Simulation summary

[DD-PBE0 on HSE06 geometries] wurtzite AlN [P63mc], Ag on Al's site, charge +1, spin 3/2, about C3v symmetry, nucleus: Al with 4 N at 1.88 to 1.89 Å, 3.14 Å from the atom with the most spin, mean of 3 alike: quadrupole coupling eQVzz/h of ²⁷Al = 3.24 MHz, net spin on the atom (in its Voronoi cell) = 0.002 electrons
[DD-PBE0 on HSE06 geometries] sapphire (Al2O3), Cl_O-Y_Al, charge +2, spin 1/2, about C1 symmetry, nucleus: Al with 6 O at 1.84 to 1.96 Å, 1.93 Å from the atom with the most spin: quadrupole coupling eQVzz/h of ²⁷Al = 3.47 MHz, net spin on the atom (in its Voronoi cell) = -0.002 electrons